Calculated properties

Σ5 (210)[001] symmetric tilt coincidence-site-lattice boundary in CsCl-type RuAl with Ni occupying the Ru site, Γ = 1/1.19 atoms/nm²
functional: PBEsol
remark: not checked against measurements
min E_seg vs. substitutional solute in bulk RuAl (E_seg < 0: segregation favored): 0.05 eV

Co replacing Ru at the coincidence interface of RuAl(110) with O-terminated α-quartz SiO2(0001), solute at the most open of the Ru sites, 1.26 nm² of interface per solute, matching 10:6 surface unit cells, rotated 0°, SiO2 at 1.1% and -1% strain
functional: r2SCAN
remark: not checked against measurements; an idealized interface, with no sites tried inside the SiO2; the partner has distorted; the host has moments that may be an artifact; the interface was relaxed in a higher electronic state
impurity segregation energy with respect to a substitutional lattice site in bulk RuAl (negative if bound): -1.05 eV

P on the Al site at the coincidence interface between RuAl(110) and Ta-terminated TaN(0001) in the WC structure, solute on the most compressed Al site, one per 1.51 nm², 6:10 cell match, 24.7° rotation, TaN strain 1.6% and -0.5%
functional: r2SCAN
remark: not checked against measurements; an idealized interface, with no sites tried inside the TaN
impurity segregation energy with respect to a substitutional lattice site in bulk RuAl (negative if bound): 0.45 eV